First-principles data

crystal	theory	remark	splitting to the next level [meV]
GaP:Mg (N_Mg = 1.2×10¹⁵ cm⁻³, ε = +0.52%)	effective-mass theory with HSE06 parameters and dopant level	the next with an even envelope	29.9
strained Si (ε = +0.35%) with Ga concentration 8×10¹⁵ cm⁻³	VASP (PBEsol)	the next with an even envelope	23.5
beryllium-doped GaP (dopant concentration 5×10¹⁶/cm³, strain +0.39%)	VASP (PBEsol)	the next with an even envelope	20.3
magnesium-doped InP (dopant concentration 2×10¹⁶/cm³, strain +0.5%)	VASP (PBEsol)	the next with an even envelope	19.7
GaP:Zn (N_Zn = 1×10¹⁵ cm⁻³, ε = +0.2%)	VASP (r2SCAN)	the next with an even envelope	11.0
boron-doped silicon (4×10¹⁴ cm⁻³) at a strain of +0.15%	VASP (PBEsol)	the next with an even envelope	9.70
InP with 5.5×10¹⁶ cm⁻³ Cd at +0.22% strain	effective-mass theory with HSE06 parameters and dopant level	the next with an even envelope	10.3
Al-doped Si (2×10¹³ cm⁻³) under +0.3% strain	VASP (PBEsol)	the next with an even envelope	20.1